Computed values

α-cristobalite SiO2(101) with 4.9 single silanols per nm², etch step (*O)3SiF + HF(g) + HF(g) → (*O)2SiF2 + *OH + HF(g) (HF breaking the Si-O back bond, with a second HF as the proton's relay), 1.63 nm² cell; transition-state theory on HSE06-D3(BJ)//r2SCAN+rVV10 (remark: r2SCAN+rVV10 missed its lab check on barriers); lg(k/s⁻¹) at 25 °C, reactant already adsorbed: -13.4; lg(k/s⁻¹) at 250 °C, reactant already adsorbed: -2.5; lg(k/s⁻¹) at 600 °C, reactant already adsorbed: 3.2
otherwise unpassivated Ge(001)-(2×1), reaction PH* → P* + H* (decomposition of an adsorbed fragment; the group's H moves to a surface Ge atom that is two bonds from its site) bridging the two atoms of one dimer (Ge and Ge), in-plane supercell area 2.56 nm²; transition-state theory on r2SCAN+rVV10 (remark: this method missed its lab check on barriers; other bonds change too; the surface rearranged as it relaxed); base-10 logarithm of the barrier-crossing rate constant in s⁻¹ at 300 °C: 2.7; base-10 logarithm of the barrier-crossing rate constant in s⁻¹ at 400 °C: 4.3; base-10 logarithm of the barrier-crossing rate constant in s⁻¹ at 500 °C: 5.4
(100) facet of HfF₄, ligand transfer F* + Sn(CH3)4 → CH3* + SnF(CH3)3, which hands CH3 to a top Hf atom (originally bonded to 6 F), 1.52 nm² slab cell; transition-state theory on rev-vdW-DF2//r2SCAN+rVV10 (remark: r2SCAN+rVV10 missed its lab check on barriers; the products lie above the transition state); lg(k/s⁻¹) at 150 °C, reactant already adsorbed: 5.5; lg(k/s⁻¹) at 250 °C, reactant already adsorbed: 6.6; lg(k/s⁻¹) at 350 °C, reactant already adsorbed: 7.4
4H-SiC(0001̄) with all other surface sites terminated by H, reaction F* + H* → HF(g) (recombinative desorption) at two neighbouring top atoms (C-F and C-H), A_cell = 0.98 nm²; transition-state theory on RPBE//r2SCAN+rVV10 (remark: r2SCAN+rVV10 missed its lab check on barriers; a spin crossing wasn't calculated); common logarithm of the barrier-crossing rate coefficient in s⁻¹ at 1100 °C: 5.3; common logarithm of the barrier-crossing rate coefficient in s⁻¹ at 1350 °C: 6.8; common logarithm of the barrier-crossing rate coefficient in s⁻¹ at 1600 °C: 7.9
clean Si(001)-2x1, reaction PH2C(CH3)3(g) → PHC(CH3)3* + H* (dissociative adsorption) at facing atoms of two dimer rows (bare Si and bare Si), in-plane supercell area 2.36 nm²; transition-state theory on HSE06-D3(BJ)//r2SCAN+rVV10 (remark: r2SCAN+rVV10 missed its lab check on barriers; a state with two lone dangling bonds may have a lower, spin-polarized form); common logarithm of the rate constant in s⁻¹ for the adsorbed reactant to cross the barrier at 400 °C: 8.4; common logarithm of the rate constant in s⁻¹ for the adsorbed reactant to cross the barrier at 600 °C: 9.5; common logarithm of the rate constant in s⁻¹ for the adsorbed reactant to cross the barrier at 800 °C: 10.2; common logarithm of the rate constant in s⁻¹ for the adsorbed reactant to cross the barrier at 1000 °C: 10.7
clean InAs(110) surface, reaction Ga(C2H5)3(g) → Ga(C2H5)2* + C2H5* (dissociative adsorption; Ga(C2H5)2 goes to the As atom and C2H5 to the In atom) at two bonded surface atoms (bare In and bare As), in-plane supercell area 1.57 nm²; transition-state theory on rev-vdW-DF2//r2SCAN+rVV10 (remark: r2SCAN+rVV10 missed its lab check on barriers; a higher saddle may lie on the way; a lower path may exist); common logarithm of the rate constant in s⁻¹ for the adsorbed reactant to cross the barrier at 400 °C: 8.0; common logarithm of the rate constant in s⁻¹ for the adsorbed reactant to cross the barrier at 550 °C: 8.7; common logarithm of the rate constant in s⁻¹ for the adsorbed reactant to cross the barrier at 700 °C: 9.2
unmodified (1̄11) face of monoclinic-phase ZrO₂, etch step *OH + *OH → *O + H2O(g) (H2O forming from OH and a neighbouring OH; once the site has reacted with 2 HF), 1.33 nm² slab cell; transition-state theory on HSE06-D3(BJ)//r2SCAN+rVV10 (remark: not checked against measurements; the initial surface may have a lower form; the products lie above the transition state); log10 of the first-order rate constant k (s⁻¹) for crossing the barrier at 25 °C: -13.2; log10 of the first-order rate constant k (s⁻¹) for crossing the barrier at 250 °C: -1.8; log10 of the first-order rate constant k (s⁻¹) for crossing the barrier at 600 °C: 4.3
Si₀.₅Ge₀.₅(100)-(2×1):H surface (one H per dimer atom), reaction Si-H* + InMe3 → Si-InMe2* + CH4 (ligand exchange on a hydrogen-ended surface), in-plane supercell area 1.22 nm²; transition-state theory on ωB97M-V//r2SCAN+rVV10 (remark: not checked against measurements; one random arrangement of the alloy); common logarithm of the rate constant in s⁻¹ for the adsorbed reactant to cross the barrier at 300 °C: 0.6; common logarithm of the rate constant in s⁻¹ for the adsorbed reactant to cross the barrier at 400 °C: 2.4
hydroxylated (0001) surface of α-Al₂O₃ with a bridging OH density of 15.3 nm⁻², reaction O-H* + Si(OEt)4 → O-Si(OEt)3* + EtOH (first ligand exchange), in-plane supercell area 1.37 nm²; transition-state theory on ωB97M-V//r2SCAN+rVV10 (remark: r2SCAN+rVV10 missed its lab check on barriers; a lower path may exist); common logarithm of the rate constant in s⁻¹ for the adsorbed reactant to cross the barrier at 100 °C: 1.0; common logarithm of the rate constant in s⁻¹ for the adsorbed reactant to cross the barrier at 200 °C: 3.5; common logarithm of the rate constant in s⁻¹ for the adsorbed reactant to cross the barrier at 300 °C: 5.1; common logarithm of the rate constant in s⁻¹ for the adsorbed reactant to cross the barrier at 400 °C: 6.3
H-terminated AlN(0001)-(2×2) with N adatoms, reaction CH3(g) + H* → CH4(g) (abstraction by a radical) at a surface N adatom, in-plane supercell area 1.00 nm²; transition-state theory on r2SCAN+rVV10 (remark: this method missed its lab check on barriers; a higher saddle may lie on the way; an electron probably moves on adsorption; the barrier may be largely the molecule's release from another site; the surface has already gained unpaired spins); common logarithm of the rate constant in s⁻¹ for the adsorbed reactant to cross the barrier at 1100 °C: 9.5; common logarithm of the rate constant in s⁻¹ for the adsorbed reactant to cross the barrier at 1350 °C: 10.1; common logarithm of the rate constant in s⁻¹ for the adsorbed reactant to cross the barrier at 1600 °C: 10.6
hydroxylated monoclinic HfO2(-111), with 2.3 terminal OH and 2.3 bridging OH per nm², reaction O-H* + Sb(OEt)3 → O-Sb(OEt)2* + EtOH (first ligand exchange), 1.31 nm² cell; transition-state theory on RPBE//r2SCAN+rVV10 (remark: r2SCAN+rVV10 missed its lab check on barriers; crowded by its periodic images; other bonds change too; the saddle may be that of another motion); common logarithm of the rate constant in s⁻¹ for the adsorbed reactant to cross the barrier at 100 °C: 7.5; common logarithm of the rate constant in s⁻¹ for the adsorbed reactant to cross the barrier at 200 °C: 8.8; common logarithm of the rate constant in s⁻¹ for the adsorbed reactant to cross the barrier at 300 °C: 9.7; common logarithm of the rate constant in s⁻¹ for the adsorbed reactant to cross the barrier at 400 °C: 10.3
(112̄0) facet of α-AlF₃, ligand transfer F* + AlCl(CH3)2 → Cl* + AlF(CH3)2, which hands Cl to a top Al atom (originally bonded to 5 F), 1.39 nm² slab cell; transition-state theory on ωB97M-V//r2SCAN+rVV10 (remark: r2SCAN+rVV10 missed its lab check on barriers; a higher saddle may lie on the way; a lower path may exist; the products lie above the transition state); lg(k/s⁻¹) at 150 °C, reactant already adsorbed: 10.6; lg(k/s⁻¹) at 250 °C, reactant already adsorbed: 10.9; lg(k/s⁻¹) at 350 °C, reactant already adsorbed: 11.1
YF3(010), ligand transfer F* + Sn(acac)2 → acac* + SnF(acac), which hands acac to a top Y atom (originally bonded to 8 F), 1.66 nm² cell; transition-state theory on HSE06-D3(BJ)//r2SCAN+rVV10 (remark: r2SCAN+rVV10 missed its lab check on barriers; a lower path may exist; the products lie above the transition state); lg(k/s⁻¹) at 150 °C, reactant state an intermediate: 7.5; lg(k/s⁻¹) at 250 °C, reactant state an intermediate: 8.4; lg(k/s⁻¹) at 350 °C, reactant state an intermediate: 9.1
(0001)-oriented beta-Si₃N₄ with surface concentrations of 6.0 NH₂/nm2 and 6.0 NH/nm2, reaction B-N-H* + Ti(NMe2)4 → B-N-Ti(NMe2)3* + HNMe2 (next cycle's ligand exchange; following N-H* + BCl3 → N-BCl2* + HCl and then N-BCl2* + NH3 → N-BCl(NH2)* + HCl and then N-BCl(NH2)* + NH3 → N-B(NH2)2* + HCl; the grafted B is bonded to one NH of the surface), A_cell = 1.50 nm²; transition-state theory on rev-vdW-DF2//r2SCAN+rVV10 (remark: r2SCAN+rVV10 missed its lab check on barriers); lg(k/s⁻¹) for passage over the barrier from the adsorbed state at 100 °C: 5.3; lg(k/s⁻¹) for passage over the barrier from the adsorbed state at 200 °C: 6.7; lg(k/s⁻¹) for passage over the barrier from the adsorbed state at 300 °C: 7.7; lg(k/s⁻¹) for passage over the barrier from the adsorbed state at 400 °C: 8.3
bare a-InGaZnO₄, reaction TiCl4 → TiCl3* + Cl* (dissociative adsorption), A_cell = 1.16 nm²; transition-state theory on HSE06-D3(BJ)//r2SCAN+rVV10 (remark: r2SCAN+rVV10 missed its lab check on barriers; a lower path may exist; one patch of a glass that a learned potential made); lg(k/s⁻¹) for passage over the barrier from the adsorbed state at 100 °C: 7.0; lg(k/s⁻¹) for passage over the barrier from the adsorbed state at 200 °C: 8.2; lg(k/s⁻¹) for passage over the barrier from the adsorbed state at 300 °C: 8.9; lg(k/s⁻¹) for passage over the barrier from the adsorbed state at 400 °C: 9.4
hydroxylated bixbyite In2O3(111), with 3.4 bridging OH per nm², reaction O-H* + WF6 → O-WF5* + HF (first ligand exchange), 1.78 nm² cell; transition-state theory on r2SCAN+rVV10 (remark: this method missed its lab check on barriers; other bonds change too; the products lie above the transition state); common logarithm of the rate constant in s⁻¹ for the adsorbed reactant to cross the barrier at 100 °C: 1.4; common logarithm of the rate constant in s⁻¹ for the adsorbed reactant to cross the barrier at 200 °C: 3.8; common logarithm of the rate constant in s⁻¹ for the adsorbed reactant to cross the barrier at 300 °C: 5.4; common logarithm of the rate constant in s⁻¹ for the adsorbed reactant to cross the barrier at 400 °C: 6.5
Ge(110) surface with its remaining dangling bonds terminated by H, reaction F* + H* → HF(g) (recombinative desorption) at two bonded surface atoms (Ge-F and Sn-H), in-plane supercell area 1.36 nm²; transition-state theory on rev-vdW-DF2//r2SCAN+rVV10 (remark: r2SCAN+rVV10 missed its lab check on barriers); base-10 logarithm of the barrier-crossing rate constant in s⁻¹ at 300 °C: -1.6; base-10 logarithm of the barrier-crossing rate constant in s⁻¹ at 400 °C: 0.6; base-10 logarithm of the barrier-crossing rate constant in s⁻¹ at 500 °C: 2.2
adsorbate-free Al(111), reaction AlCl3 → AlCl2* + Cl* (dissociative adsorption), in-plane supercell area 1.10 nm²; transition-state theory on r2SCAN+rVV10 (remark: this method missed its lab check on barriers); common logarithm of the rate constant in s⁻¹ for the adsorbed reactant to cross the barrier at 100 °C: 7.5; common logarithm of the rate constant in s⁻¹ for the adsorbed reactant to cross the barrier at 200 °C: 8.7; common logarithm of the rate constant in s⁻¹ for the adsorbed reactant to cross the barrier at 300 °C: 9.5; common logarithm of the rate constant in s⁻¹ for the adsorbed reactant to cross the barrier at 400 °C: 10.1
hydroxylated anatase TiO₂(001) with 4.7 terminal OH/nm², reaction O-H* + MgCp2 → O-Mg(C5H5)* + CpH (first ligand exchange), in-plane supercell area 1.28 nm²; transition-state theory on HSE06-D3(BJ)//r2SCAN+rVV10 (remark: r2SCAN+rVV10 missed its lab check on barriers; a structure isn't fully relaxed; charge probably enters the slab's conduction band, so it's sensitive to the k-mesh and method); common logarithm of the rate constant in s⁻¹ for the adsorbed reactant to cross the barrier at 100 °C: 8.1; common logarithm of the rate constant in s⁻¹ for the adsorbed reactant to cross the barrier at 200 °C: 9.2; common logarithm of the rate constant in s⁻¹ for the adsorbed reactant to cross the barrier at 300 °C: 9.9; common logarithm of the rate constant in s⁻¹ for the adsorbed reactant to cross the barrier at 400 °C: 10.4
otherwise clean GaN(101̄0) having one silicon atom in the nearest like top site not bonded to the site, reaction CH3* + H* → CH4(g) (recombinative desorption) at two bonded surface atoms (Ga-CH3 and N-H), in-plane supercell area 1.32 nm²; transition-state theory on ωB97M-V//r2SCAN+rVV10 (remark: r2SCAN+rVV10 missed its lab check on barriers); base-10 logarithm of the barrier-crossing rate constant in s⁻¹ at 700 °C: 0.4; base-10 logarithm of the barrier-crossing rate constant in s⁻¹ at 900 °C: 2.6; base-10 logarithm of the barrier-crossing rate constant in s⁻¹ at 1100 °C: 4.1
(110) surface of tungsten carrying 5.3 Cl per nm² on the terrace, etch step *WOCl2 + *Cl → WOCl3(g) (the W is an adatom, and takes Cl from the terrace), 1.13 nm² slab cell; transition-state theory on rev-vdW-DF2//r2SCAN+rVV10 (remark: not checked against measurements; a higher saddle may lie on the way; the products lie above the transition state; the saddle may be that of another motion); log10 of the first-order rate constant k (s⁻¹) for crossing the barrier at 25 °C: 6.2; log10 of the first-order rate constant k (s⁻¹) for crossing the barrier at 250 °C: 8.8; log10 of the first-order rate constant k (s⁻¹) for crossing the barrier at 600 °C: 10.3
adsorbate-free Ta(110), reaction Cl* + SiMe3* → SiMe3Cl (ligand's removal by a reducing agent's fragment; following SiMe3Cl → SiMe3* + Cl*; the grafted Si is bonded to three Ta of the surface), in-plane supercell area 1.23 nm²; transition-state theory on rev-vdW-DF2//r2SCAN+rVV10 (remark: not checked against measurements; the products lie above the transition state); base-10 logarithm of the barrier-crossing rate constant in s⁻¹ at 100 °C: -13.8; base-10 logarithm of the barrier-crossing rate constant in s⁻¹ at 200 °C: -8.0; base-10 logarithm of the barrier-crossing rate constant in s⁻¹ at 300 °C: -4.2; base-10 logarithm of the barrier-crossing rate constant in s⁻¹ at 400 °C: -1.5
GaN(0001), with OH on three in four of the top Ga atoms and H₂O on the rest, reaction O-H* + Si2Cl6 → O-Si(SiCl3)Cl2* + HCl (first ligand exchange; SiCl3 = trichlorosilyl), in-plane supercell area 1.05 nm²; transition-state theory on rev-vdW-DF2//r2SCAN+rVV10 (remark: r2SCAN+rVV10 missed its lab check on barriers; a more strongly bound state lies off this path; other bonds change too; the polar slab has an unscreened field); common logarithm of the rate constant in s⁻¹ for the adsorbed reactant to cross the barrier at 100 °C: 6.3; common logarithm of the rate constant in s⁻¹ for the adsorbed reactant to cross the barrier at 200 °C: 8.0; common logarithm of the rate constant in s⁻¹ for the adsorbed reactant to cross the barrier at 300 °C: 9.2; common logarithm of the rate constant in s⁻¹ for the adsorbed reactant to cross the barrier at 400 °C: 10.0
hydroxylated bixbyite Y₂O₃(111), with 3.1 bridging OH per nm², reaction OH* + MeOH → OMe* + H2O (surface group's replacement), A_cell = 1.94 nm²; transition-state theory on HSE06-D3(BJ)//r2SCAN+rVV10 (remark: not checked against measurements; the product isn't quite the equation's; the products lie above the transition state); lg(k/s⁻¹) for passage over the barrier from the adsorbed state at 100 °C: 8.1; lg(k/s⁻¹) for passage over the barrier from the adsorbed state at 200 °C: 9.1; lg(k/s⁻¹) for passage over the barrier from the adsorbed state at 300 °C: 9.7; lg(k/s⁻¹) for passage over the barrier from the adsorbed state at 400 °C: 10.2
otherwise clean GaAs(111)A-2×2, reaction C2H5* + H* → C2H6(g) (recombinative desorption) at two bonded surface atoms (Ga-C2H5 and As-H), 1.66 nm² cell; transition-state theory on HSE06-D3(BJ)//r2SCAN+rVV10 (remark: r2SCAN+rVV10 missed its lab check on barriers; a higher saddle may lie on the way); base-10 logarithm of the barrier-crossing rate constant in s⁻¹ at 400 °C: 2.4; base-10 logarithm of the barrier-crossing rate constant in s⁻¹ at 550 °C: 4.3; base-10 logarithm of the barrier-crossing rate constant in s⁻¹ at 700 °C: 5.7
clean (110) face of SnO₂ in the tetragonal rutile structure, etch step Br2(g) → Br (on 1 O) + Br (on 1 Sn) (Br2 breaking its Br-Br bond), A_cell = 1.29 nm²; transition-state theory on r2SCAN+rVV10 (remark: not checked against measurements; may be too low, as electrons may enter the slab's coarsely sampled conduction band; sensitive to the slab's thickness); log10 of the rate constant in s⁻¹ for passage from the adsorbed state through the TS at 25 °C: 7.1; log10 of the rate constant in s⁻¹ for passage from the adsorbed state through the TS at 250 °C: 9.3; log10 of the rate constant in s⁻¹ for passage from the adsorbed state through the TS at 600 °C: 10.5
hydroxylated β-Ga₂O₃(010) surface (5.8 terminal OH nm⁻², 5.8 bridging OH nm⁻²), reaction O-Sn(OMe)3* + H2O → O-Sn(OH)(OMe)2* + MeOH (co-reactant's ligand exchange; following O-H* + Sn(OMe)4 → O-Sn(OMe)3* + MeOH; the grafted Sn is bonded to two O and one OH of the surface), in-plane supercell area 1.37 nm²; transition-state theory on ωB97M-V//r2SCAN+rVV10 (remark: r2SCAN+rVV10 missed its lab check on barriers); common logarithm of the rate constant in s⁻¹ for the adsorbed reactant to cross the barrier at 300 °C: 1.8; common logarithm of the rate constant in s⁻¹ for the adsorbed reactant to cross the barrier at 400 °C: 3.3
(101̄0) surface of ruthenium carrying 1.1 Cl per nm² on the terrace, etch step *RuO + *Cl → RuOCl(g) (the Ru is an adatom, and takes Cl from the terrace), 0.92 nm² slab cell; transition-state theory on RPBE//r2SCAN+rVV10 (remark: not checked against measurements; its electronic state is in doubt; r2SCAN+rVV10's magnetism here may be an artefact; the products lie above the transition state; the saddle may be that of another motion); log10 of the first-order rate constant k (s⁻¹) for crossing the barrier at 25 °C: 5.7; log10 of the first-order rate constant k (s⁻¹) for crossing the barrier at 250 °C: 8.7; log10 of the first-order rate constant k (s⁻¹) for crossing the barrier at 600 °C: 10.3